Simulation summary

* orthorhombic AgCuVO4 [Pnma]: r2SCAN+U Vzz(V) -3.69 ×10²¹ V/m², asymmetry parameter of the electric field gradient at V 0.78, V quadrupolar coupling magnitude 4.64 MHz, V NQR frequency ν_NQR (highest line) 0.931 MHz
* monoclinic CsAuTe3 [C2/c]: r2SCAN+rVV10 Vzz(Cs) -2.79 ×10²¹ V/m², asymmetry parameter of the electric field gradient at Cs 0.82, Cs quadrupolar coupling magnitude 0.231 MHz, Cs NQR frequency ν_NQR (highest line) 0.046 MHz
* tetragonal SrLa2AlN [P4/mmm]: r2SCAN+rVV10 Vzz(N) 1.50 ×10²¹ V/m², asymmetry parameter of the electric field gradient at N 0.00, N quadrupolar coupling magnitude 0.743 MHz, N NQR frequency ν_NQR (highest line) 0.557 MHz
* triclinic C8H20Cu3N2O14P4 [P-1]: r2SCAN+rVV10 Vzz(N) -3.00 ×10²¹ V/m², asymmetry parameter of the electric field gradient at N 0.88, N quadrupolar coupling magnitude 1.48 MHz, N NQR frequency ν_NQR (highest line) 1.44 MHz